We ran r2SCAN on HSE06 geometries on the complex formed by substitutional magnesium and substitutional beryllium in diamond (carbon) (charge 0, spin 1, about C3v symmetry, nucleus: C with 4 C at 1.53 to 1.55 Å, 2.38 Å from the atom with the most spin, mean of 3 alike) and found that its Voronoi atomic spin population ρ is 0.032 electrons.

When the complex formed by a gallium dopant on a silicon site and a boron dopant on a carbon site in 4H-carborundum (4H polytype, charge -1, spin 1/2, on the hexagonal site of Si and the quasi-cubic site of C, about Cs symmetry, nucleus: Si with 3 C at 1.89 to 1.90 Å and 1 B at 1.91 Å, 1.91 Å from the atom with the most spin, mean of 2 alike) is calculated with HSE, the Voronoi atomic spin population ρ is 0.018 electrons, the integrated s spin density inside the atomic PAW sphere is -0.002 electrons and the atomic d spin population ρd (PAW sphere) is 0.009 electrons.

We ran r2SCAN on HSE06 geometries on the complex formed by a scandium dopant on a hafnium site and a carbon dopant on an oxygen site in m-hafnium(IV) oxide (charge +1, spin 1, on the O site with 3 Hf at a mean 2.08 Å, about C1 symmetry, nucleus: Sc with 6 O at 2.06 to 2.19 Å and 1 C at 2.31 Å, part of the defect, 2.31 Å from the atom with the most spin) (remark: the ground state is unsure) and found that its Voronoi atomic spin population ρ is 0.102 electrons.

When the complex formed by a missing oxygen atom and a titanium dopant on a hafnium site in hafnium(IV) silicate (HfSiO4) [I41/amd] (charge -1, spin 1/2, about Cs symmetry, nucleus: O with 1 Si at 1.61 Å, 1 Ti at 2.13 Å and 1 Hf at 2.20 Å, 2.13 Å from the atom with the most spin, mean of 2 alike) is calculated with r2SCAN on HSE06 geometries, the Voronoi atomic spin population ρ is 0.021 electrons.

We ran HSE on a chromium dopant on a tin site in rutile tin(IV) oxide (charge 0, spin 1, about D2h symmetry, nucleus: Sn with 6 O at 2.05 to 2.08 Å, 3.16 Å from the atom with the most spin, mean of 2 alike) and found that its Voronoi atomic spin population ρ is 0.007 electrons, its integrated s spin density inside the atomic PAW sphere is 0.007 electrons, its atomic p spin population ρp (PAW sphere) is 0.004 electrons and its atomic d spin population ρd (PAW sphere) is 0.001 electrons.

We ran HSE on a titanium interstitial defect in diamond cubic elemental silicon [Fd-3m] (charge 0, spin 1, about C3v symmetry, nucleus: Si with 4 Si at 2.33 to 2.41 Å and 1 Ti at 2.47 Å, 2.47 Å from the atom with the most spin, mean of 3 alike) (remark: the ground state is unsure) and found that its Voronoi atomic spin population ρ is 0.038 electrons, its integrated s spin density inside the atomic PAW sphere is -0.003 electrons, its atomic p spin population ρp (PAW sphere) is -0.009 electrons and its atomic d spin population ρd (PAW sphere) is 0.013 electrons.

We ran r2SCAN on HSE06 geometries on Ni on Y's site in cubic Y2O3 [Ia-3] (charge -1, spin 1, on the Y site with 6 O at a mean 2.28 Å, about S6 symmetry, nucleus: Ni with 6 O at 2.24 Å, part of the defect and with the most spin) and found that its Voronoi atomic spin population ρ is 1.708 electrons.

When the complex formed by a missing oxygen atom and a niobium dopant on a zirconium site in monoclinic zirconium(IV) oxide (charge -2, spin 1/2, on the O site with 4 Zr at a mean 2.21 Å, about C1 symmetry, nucleus: Zr with 6 O at 2.11 to 2.24 Å, 3.12 Å from the atom with the most spin) is calculated with PBEsol on HSE06 geometries, the Voronoi atomic spin population ρ is 0.042 electrons.

When the complex formed by a sulfur dopant on a nitrogen site and a carbon dopant on a nitrogen site in wurtzite aluminium nitride (charge +1, spin 1/2, about Cs symmetry, nucleus: C with 4 Al at 1.94 to 2.03 Å, part of the defect and with the most spin) is calculated with r2SCAN on HSE06 geometries, the Voronoi atomic spin population ρ is 0.630 electrons.

When Te on P's site next to a vacancy of P in zinc-blende GaP [F-43m] (charge +1, spin 1/2, about C1 symmetry, nucleus: Ga with 3 P at 2.36 to 2.44 Å and 1 Ga at 2.70 Å, 3.74 Å from the atom with the most spin) is calculated with DD-PBE0 on HSE06 geometries (remark: this charge is never the stable one), the Voronoi atomic spin population ρ is 0.054 electrons.

We ran r2SCAN on HSE06 geometries on the complex formed by a fluorine dopant on a nitrogen site and an aluminum dopant on a gallium site in wurtzite gallium mononitride (charge +1, spin 1/2, about Cs symmetry, nucleus: Ga with 4 N at 1.94 to 1.95 Å, 3.13 Å from the atom with the most spin, mean of 2 alike) (remark: this charge is never the stable one) and found that its Voronoi atomic spin population ρ is 0.008 electrons.

When Hf on Si's site next to Mg on Si's site in alpha-quartz SiO2 [P3221] (charge -1, spin 1/2, about C1 symmetry, nucleus: Si with 4 O at 1.58 to 1.62 Å, 4.99 Å from the atom with the most spin) is calculated with PBEsol on HSE06 geometries (remark: HSE06, which gave the structure, may spread the hole too far), the Voronoi atomic spin population ρ is 0.001 electrons.

When interstitial vanadium (V, which isn't a vacancy) in zinc-blende SiGe [F-43m] (an ordered alloy, charge +1, spin 2, about Td symmetry, nucleus: V with 4 Si at 2.51 Å and 6 Ge at 2.80 to 2.82 Å, part of the defect and with the most spin) is calculated with PBEsol on HSE06 geometries (remark: the ground state is unsure; not a gapped ground state in this method), the Voronoi atomic spin population ρ is 2.213 electrons.

When the complex formed by a missing indium atom and an oxygen dopant on a phosphorus site in zinc blende indium monophosphide [F-43m] (charge -1, spin 1/2, about Cs symmetry, nucleus: In with 4 P at 2.55 to 2.57 Å, 2.55 Å from the atom with the most spin) is calculated with PBEsol on HSE06 geometries, the Voronoi atomic spin population ρ is 0.004 electrons.

When substitutional cobalt in diamond-cubic germanium [Fd-3m] (at the measured lattice, charge 0, spin 1/2, about C3v symmetry, nucleus: Ge with 4 Ge at 2.44 to 2.45 Å, 6.17 Å from the atom with the most spin, mean of 3 alike) is calculated with HSE (remark: may be spin-contaminated), the Voronoi atomic spin population ρ is 0.009 electrons, the integrated s spin density inside the atomic PAW sphere is 0.003 electrons and the atomic p spin population ρp (PAW sphere) is 0.003 electrons.

We ran DD-PBE0 on HSE06 geometries on a niobium dopant on a magnesium site in magnesium monoxide (MgO) [Fm-3m] (charge +2, spin 1/2, about D4h symmetry, nucleus: Nb with 6 O at 2.00 to 2.09 Å, part of the defect and with the most spin) and found that its Voronoi atomic spin population ρ is 0.768 electrons.

We ran r2SCAN on HSE06 geometries on the complex formed by a missing gallium atom and a tin dopant on a gallium site in zinc blende gallium monoarsenide [F-43m] (charge 0, spin 1, about Cs symmetry, nucleus: Sn with 4 As at 2.58 to 2.61 Å, part of the defect, 5.93 Å from the atom with the most spin) (remark: probably depends on the cell's size) and found that its Voronoi atomic spin population ρ is 0.009 electrons.

We ran r2SCAN on HSE06 geometries on the complex formed by a missing oxygen atom and a scandium dopant on a hafnium site in hafnium zirconate (HfZrO4) [Pc] (polar orthorhombic phase, Hf and Zr in alternate (001) planes, charge 0, spin 1/2, on the O site with 2 Hf and 1 Zr at a mean 2.11 Å, about C1 symmetry, nucleus: Sc with 6 O at 2.11 to 2.29 Å, part of the defect, 3.91 Å from the atom with the most spin) and found that its Voronoi atomic spin population ρ is 0.200 electrons.

We ran HSE on the complex formed by a magnesium dopant on a silicon site and a boron dopant on a silicon site in β-trisilicon tetranitride [P63/m] (charge 0, spin 1/2, about C1 symmetry, nucleus: Si with 4 N at 1.70 to 1.85 Å, 1.85 Å from the atom with the most spin) and found that its Voronoi atomic spin population ρ is -0.003 electrons, its integrated s spin density inside the atomic PAW sphere is -0.003 electrons, its atomic p spin population ρp (PAW sphere) is -0.007 electrons and its atomic d spin population ρd (PAW sphere) is 0.002 electrons.